Calculated properties

a Ga2BAs3(100) slab (No. 119) (3.8 Å thin film) was studied in LDA, where its valence band maximum below the vacuum level equals 5.1 eV. Within rVV10, a neutral Sb interstitial (Sb_i) in Sb8Te3 (No. 12) (33-site supercell) is found to have a density of states N(E) averaged over approximately EF ± 0.4 eV of 0.333 states/eV per atom.